{"formula": "hydrogenated amorphous silicon carbide (SiC:H) with 42% H (modelled as Si40C44H60)", "case": "reaction Si-CH3 + HBr → Si-Br + CH4 of one molecule with one Si-CH3 bond, at one 1.88 Å bond picked for a low transition state, with the attacked Si bonded to 4 C, and the leaving C to 3 H and 1 Si at angles of 106°, 108° and 120° to the bond, in the product", "xc": "r²SCAN+rVV10", "remark": "the glass is a bond-switching model", "distance from the molecule-derived Br to the attacked Si site [Å]": 2.28}